First-principles data

| Formula | Symmetry | Theory | Site-resolved magnetic moment (Pu) [μB] |
|---|---|---|---|
| TlBaPuCl6 | P-31c | r2SCAN+rVV10 | 4.71 |